When the gas-phase reaction Zr(iPr)(NMe2)3 → Zr(NMe2)3 + iPr is calculated with a collision-limit estimate on ωB97M-V//PBE0-D3(BJ) (remark: not checked against measurements), the log10 of an upper bound on the high-pressure rate constant in s⁻¹ (200 °C) is -10.2, the log10 of an upper bound on the high-pressure rate constant in s⁻¹ (300 °C) is -5.0 and the log10 of an upper bound on the high-pressure rate constant in s⁻¹ (400 °C) is -1.4.

We ran a collision-limit estimate on ωB97M-V//PBE0-D3(BJ) on the gas-phase reaction CoCp2 → CoCp + Cp (remark: not checked against measurements; unsure, as CCSD(T) disagrees; a ground state's spin is unsure) and found that its log10 of an upper bound on the high-pressure rate constant in s⁻¹ (200 °C) is -18.2, its log10 of an upper bound on the high-pressure rate constant in s⁻¹ (300 °C) is -11.5 and its log10 of an upper bound on the high-pressure rate constant in s⁻¹ (400 °C) is -6.8.

We ran a collision-limit estimate on CCSD(T)//PBE0-D3(BJ) on the gas-phase reaction [InCl2(NH2)]2 → 2 InCl2(NH2) (remark: not checked against measurements) and found that its log10 of an upper bound on the high-pressure rate constant in s⁻¹ (200 °C) is -5.8, its log10 of an upper bound on the high-pressure rate constant in s⁻¹ (300 °C) is -1.1 and its log10 of an upper bound on the high-pressure rate constant in s⁻¹ (400 °C) is 2.3.

We ran a collision-limit estimate on ωB97M(2)//PBE0-D3(BJ) on the gas-phase reaction TaOF3 → TaOF2 + F (remark: not checked against measurements) and found that its log10 of an upper bound on the high-pressure rate constant in s⁻¹ (200 °C) is -50.8, its log10 of an upper bound on the high-pressure rate constant in s⁻¹ (300 °C) is -38.8 and its log10 of an upper bound on the high-pressure rate constant in s⁻¹ (400 °C) is -30.4.